First-principles data

Ti3Se4STe [Cm] by r2SCAN+D3(BJ) → N(E) within ~0.4 eV of EF 0.335 states/eV per atom, Ti3S5Te–Ti3Se5Te mixing energy (P31m endmembers as reference) -2.069 meV per atom
MnFe5Co6 [C2/m], Cu substituting for Co (next to 6 Fe and 2 Mn), 1 in 12 by HSE06 hybrid DFT → N(E) within ~0.4 eV of EF 0.195 states/eV per atom, spin polarization near the Fermi level 23.13 %, net spin magnetisation per cell 57.85 Bohr magnetons, largest single-site spin moment (m_max) 3.701 Bohr magnetons
LaIr4Zn8 [C2/m], In_{Zn} center (next to 4 Ir and 6 Zn), 1/16 substitution by DFT (PBEsol) → N(E) within ~0.4 eV of EF 0.445 states/eV per atom
Fe4PtPd3 [Pmma], neutral V_{Fe} center (site 2 of 2), supercell of 32 atoms by DFT (PBEsol) → N(E) within ~0.4 eV of EF 0.829 states/eV per atom, spin polarization near the Fermi level -54.92 %, net spin magnetisation per cell 49.22 Bohr magnetons, largest single-site spin moment (m_max) 3.079 Bohr magnetons
Y3RhSi3 [P-1] by DFT (PBEsol) → N(E) within ~0.4 eV of EF 0.595 states/eV per atom
TaVSi2As2 [P4mm], Zr substituting for V, 1 in 4 by SCAN+rVV10 → N(E) within ~0.4 eV of EF 0.256 states/eV per atom
Ni3Cu3Al2 [R3m], neutral Al_{Cu} center (next to 4 Al, 1 Cu and 3 Ni), supercell of 32 atoms by DFT (PBEsol) → N(E) within ~0.4 eV of EF 0.499 states/eV per atom
Mo5Cr4 [I4/mmm], W_{Mo} center (14-fold site), x_W = 6.67% by DFT (PBEsol) → N(E) within ~0.4 eV of EF 0.792 states/eV per atom